First-principles data

1. rock salt PbSe, (001)-plane biaxial strain: +1%: r2SCAN ρ_calc 7.949 g/cc, average nearest-neighbor distance ⟨dNN⟩ 3.079 Å, shortest center-to-vertex distance in the Pb coordination polyhedron 3.079 Å, largest Pb–ligand distance in the first coordination shell 3.116 Å, strain component in the direction normal to (001) -0.204 % [experiment: unstrained PbSe (Fm-3m): density 8.15 g/cm³ (300 K)]
2. Fe6Zn2BN (P4/mmm): MACE-MPA-0 (machine-learned potential) C44 71.95 GPa